{"compound": "cubic Y2O3", "system": "Co_Y, charge -2, spin 1, on the Y site with 6 O at a mean 2.28 Å, about C1 symmetry, nucleus: Co with 3 O at 2.01 to 2.09 Å, part of the defect and with the most spin", "method": "HSE06", "remark": "transition-metal guests' couplings missed their lab check; the orbital term is left out, and may be large", "⁵⁹Co HFC principal value A_ii of least magnitude [MHz]": -282, "⁵⁹Co principal hyperfine coupling constant (second largest in magnitude) [MHz]": -301, "cobalt-59 hyperfine interaction tensor eigenvalue of greatest magnitude [MHz]": -469, "core contribution to the ⁵⁹Co Fermi-contact hyperfine constant [MHz]": -282}